van der Waals stack of 4 WSe2 monolayers arranged as AbA/BcB/AbA/BcB, sites lettered from the bottom, anions in capitals, in an applied vertical field D/ε0, positive upward, atoms held fixed by r2SCAN+rVV10 (remark: not checked against measurements) → αzz/ε_0 (out-of-plane electronic polarizability per area, from the slope of potential step vs. field) 22.20 Å
3-layer stack of H-MoTe2 in AbA BcB AbA stacking, sites lettered from the bottom, anions in capitals, in an applied vertical field D/ε0, positive upward, atoms held fixed by HSE06 on r2SCAN+rVV10 geometries (remark: not checked against measurements) → αzz/ε_0 (out-of-plane electronic polarizability per area, from the slope of potential step vs. field) 18.74 Å
parallel-stacked MoSe2-on-WSe2 heterobilayer in the AbA CaC configuration, sites lettered from the bottom, anions in capitals, strained to a common lattice, in an applied vertical field D/ε0, positive upward, atoms held fixed by HSE06 on r2SCAN+rVV10 geometries (remark: not checked against measurements) → αzz/ε_0 (out-of-plane electronic polarizability per area, from the slope of potential step vs. field) 11.02 Å
3L WS2 (AbA-BcB-CaC), sites lettered from the bottom, anions in capitals, in an applied vertical field D/ε0, positive upward, atoms held fixed by rev-vdW-DF2 (remark: not checked against measurements) → αzz/ε_0 (out-of-plane electronic polarizability per area, from the slope of potential step vs. field) 15.59 Å